- rock salt titanium nitride: RPBE + Boltzmann transport (remark: the same calculation in r2SCAN missed its lab check; the mean free path is too short for Boltzmann transport to be reliable) resistivity due to electron-phonon scattering at 295 K 18.0 uOhm cm, resistivity due to electron-phonon scattering at 373 K 24.1 uOhm cm, resistivity due to electron-phonon scattering at 673 K 46.1 uOhm cm
- CN on CN-precovered Ru(0001) (precoverage 3.9 nm⁻²), 1.02 nm² of surface per periodic cell: rev-vdW-DF2 (remark: this method missed its lab check on clean surfaces) formation energy E_f with respect to gaseous CH4, NH3 and H2 2.20 eV, ΔE_ads relative to the clean surface (positive = weaker adsorption) 0.52 eV